First-principles data

compound, space group, case, functional, total energy per atom referenced to zero strain [meV atom⁻¹], uniaxial stress (tension positive) [GPa]
LiAgCrO₄, "I4̄, No. 82", under uniaxial strain of +3.6% in the [001] direction, revTPSS, 1.302, 0.827